First-principles data

compound  space group  system  theory  result
anti-Ruddlesden-Popper Ba4Bi2O  -  -  HSE06  ε∞ 8.61; index of refraction 2.93; birefringence magnitude 0.141; below-gap reflectance 0.242; electronic polarisability 44.2 Å³ per formula unit
TlH2PO3  Pna21  -  r2SCAN  largest longitudinal component of the piezoelectric stress tensor in any direction 0.01 C/m2; longitudinal piezoelectric d constant maximised over direction 5.6 pC/N; maximum piezoelectric strain constant in shear 10.9 pC/N; hydrostatic piezoelectric strain coefficient (magnitude) 4.9 pC/N; largest longitudinal piezoelectric voltage constant 85.5 mV m/N; largest squared electromechanical coupling coefficient for thickness vibration 0.0 %
S1 Se1 Zr1  P3m1, trigonal  at 600 K  r2SCAN+rVV10  lattice thermal conductivity 4.4 W m⁻¹ K⁻¹; monoisotopic lattice thermal conductivity 4.4 W m⁻¹ K⁻¹; κL at 100 nm grain size 3.0 W m⁻¹ K⁻¹; lattice heat diffusivity 2.6 mm²/s; constant-volume heat capacity 1.68 MJ/(m³ K); heat-capacity-weighted mean anharmonic linewidth relative to frequency (%) 5.4
Ba3YRhO6  R-3c  -  r2SCAN  rms displacement of Ba along c at 298 K 0.080 Å; rms thermal displacement of Ba atoms normal to the c axis at 298 K 0.078 Å; rms displacement of Y along c at 298 K 0.062 Å; rms thermal displacement of Y atoms normal to the c axis at 298 K 0.066 Å; rms displacement of Rh along c at 298 K 0.056 Å; rms thermal displacement of Rh atoms normal to the c axis at 298 K 0.061 Å
BaCaMg2Si2  P-3m1  -  r2SCAN  phonon free energy at 50 K 33 meV/atom; phonon free energy at 100 K 29 meV/atom; phonon free energy at 200 K 10 meV/atom; phonon free energy at 298 K -19 meV/atom; phonon free energy at 600 K -151 meV/atom; phonon free energy at 1000 K -385 meV/atom
Bi2 Mg2 Sr1  P-3m1, trigonal  hole carriers  HSE06+SOC  600 K Seebeck coefficient when doped to 1e+18 carriers per cubic centimeter 462 μV K⁻¹; 600 K Seebeck coefficient when doped to 1e+19 carriers per cubic centimeter 282 μV K⁻¹; 600 K Seebeck coefficient when doped to 1e+20 carriers per cubic centimeter 115 μV K⁻¹
Be3 O4 Sr1  P-62c, hexagonal  at 300 K  r2SCAN  intragrain lattice thermal conductivity along a for a grain size of 100 nm 7.7 W m⁻¹ K⁻¹; lattice thermal conductivity along the b axis within a single 100 nm grain 7.7 W m⁻¹ K⁻¹; κL ∥ c (within one 100 nm grain) 7.2 W m⁻¹ K⁻¹
B2 Ca3 N4  Pnnm, orthorhombic  -  r2SCAN  root-mean-square displacement of Ca along one axis at 298 K 0.093 Å; root-mean-square displacement of B along one axis at 298 K 0.085 Å; root-mean-square displacement of N along one axis at 298 K 0.100 Å